Y$_4$In$_2$O$_9$ (space group Cm) / HSE06 / calculated band gap 3.75 eV
2H-ScCuO$_2$ (space group P6$_3$/mmc), +2.25% shear strain between [0001] and [11-20] / LDA+U / calculated band gap 2.69 eV; vs lab value: unstrained ScCuO2 (phase not stated): optical gap 3.3 eV
Li$_2$CdGeBr$_6$ (space group R3) / HISS / calculated band gap 3.77 eV
Ra2SrHf2O7 (space group I4/mmm), on the lattice of Ba2SrHf2O7 / HSE06 / calculated band gap 5.13 eV
Ba10LaMg (space group I4/mmm) / PBEsol+SOC / calculated band gap 0.00 eV
Ca2Pd2Sn (space group Immm) / r²SCAN+D3(BJ)-ATM / calculated band gap 0.00 eV
CdSrMgMoO$_6$ (space group F$\bar{4}$3m) / MS0 / calculated band gap 0.77 eV
TiNi$_5$ (space group Cmmm), -2% uniaxial strain along [001] / r2SCAN / calculated band gap 0.00 eV
Rb$_2$PdSe$_2$ (space group Immm) / HSE06 / calculated band gap 1.82 eV
Ba$_6$ZrSe$_5$S$_3$ (space group Fmm2) / r²SCAN+D3(BJ)-ATM / calculated band gap 2.37 eV
CsYIn$_2$Br$_6$ (space group R3), on the lattice of CsLaIn2Br6 / r2SCAN (remark: doubtful: two programs disagree under PBEsol) / calculated band gap 3.58 eV
stannite BeCu$_2$SnS$_4$ / PBE0-1/3 / calculated band gap 2.74 eV
Hf$_2$GeS$_4$Se$_2$ (space group Cm), on the lattice of Hf2ZrS4Se2 / HSE06+D3(BJ) / calculated band gap 0.69 eV
TaMo$_2$Cu$_6$Al$_3$ (space group Cmmm) / HSE06 / calculated band gap 0.00 eV
Nb$_2$MoAl (space group P4$_2$/mmc) / HSEsol / calculated band gap 0.00 eV
Au$_4$Cu$_2$Ga (space group I4/mmm) / HSE06 / calculated band gap 0.00 eV
γ-Ge$_3$N$_4$ (space group Fd$\bar{3}$m), +3% uniaxial strain along [111], other dimensions held / LDA / calculated band gap 1.61 eV
MgPd$_5$Se (space group P4/mmm) / LAK / calculated band gap 0.00 eV
spinel MgV2O4 (space group Fd-3m), +1% biaxial strain in the (001) plane / PBEsol (remark: not the ground state) / calculated band gap 0.00 eV
Rb$_4$HCl$_2$Br (space group P2/m), +1% uniaxial strain along [100], other dimensions held / evGW@r²SCAN / calculated band gap 6.93 eV
PbSn$_2$S$_3$ (space group P$\bar{3}$m1) / r2SCAN (remark: doubtful: the gap is so narrow that the bands may be crossed or inverted) / calculated band gap 0.02 eV
Ga$_2$TaAsO$_8$ (space group Cmmm), -1.2% biaxial strain in the (010) plane / HSE06 / calculated band gap 3.18 eV
Ba$_3$Hf$_2$TiP$_6$ (space group C2/m) / r2SCAN / calculated band gap 0.00 eV
In$_2$AlP$_2$As (space group P3m1), +0.5% biaxial strain in the (0001) plane / N12 / calculated band gap 1.25 eV